We ran r2SCAN+U on NiMn2O4 (Imma) and found that its pressure derivative of the highest mode frequency is 4.3 cm-1/GPa, its Grüneisen parameter γ_i of the highest-wavenumber mode is 1.25, its minimum Grüneisen coefficient of vibrational modes with wavenumbers of at least 50 cm-1 is -0.14 and its bulk modulus B is 175 GPa. In experiments on NiMn2O4 (Fd-3m), the bulk modulus is 206 GPa.

When Fe6AlGe (P4/mmm) is calculated with r2SCAN, the pressure derivative of the highest mode frequency is 3.5 cm-1/GPa, the Grüneisen parameter γ_i of the highest-wavenumber mode is 1.55, the minimum Grüneisen coefficient of vibrational modes with wavenumbers of at least 50 cm-1 is 1.3 and the bulk modulus B is 158 GPa.

We ran r2SCAN on Zr2Co2In (P4/mbm) and found that its pressure derivative of the highest mode frequency is 2.6 cm-1/GPa, its Grüneisen parameter γ_i of the highest-wavenumber mode is 1.23, its minimum Grüneisen coefficient of vibrational modes with wavenumbers of at least 50 cm-1 is 1.09 and its bulk modulus B is 122 GPa.

We ran r2SCAN+U+rVV10 on NH4FePO4·H2O (Pc) and found that its pressure derivative of the highest mode frequency is 5.7 cm-1/GPa, its Grüneisen parameter γ_i of the highest-wavenumber mode is 0.08 and its bulk modulus B is 52 GPa.

When Cu2MgGeTe4 (I-42m) is calculated with r2SCAN+rVV10, the pressure derivative of the highest mode frequency is 7.3 cm-1/GPa, the Grüneisen parameter γ_i of the highest-wavenumber mode is 1.45, the minimum Grüneisen coefficient of vibrational modes with wavenumbers of at least 50 cm-1 is -0.4 and the bulk modulus B is 53 GPa.

We ran r2SCAN on Sr5Cu2O8 (I4/mmm) and found that its pressure derivative of the highest mode frequency is 5.1 cm-1/GPa, its Grüneisen parameter γ_i of the highest-wavenumber mode is 0.94, its minimum Grüneisen coefficient of vibrational modes with wavenumbers of at least 50 cm-1 is 0.2 and its bulk modulus B is 106 GPa.

When ordered Mg0.25Zn0.75Te (I-42m) is calculated with r2SCAN+rVV10, the pressure derivative of the highest mode frequency is 8.4 cm-1/GPa, the Grüneisen parameter γ_i of the highest-wavenumber mode is 1.53, the minimum Grüneisen coefficient of vibrational modes with wavenumbers of at least 50 cm-1 is -1.9 and the bulk modulus B is 48 GPa.

When Ba3CaIrO6 (R-3c) is calculated with r2SCAN, the pressure derivative of the highest mode frequency is 5.1 cm-1/GPa, the Grüneisen parameter γ_i of the highest-wavenumber mode is 0.91, the minimum Grüneisen coefficient of vibrational modes with wavenumbers of at least 50 cm-1 is 0.6 and the bulk modulus B is 104 GPa.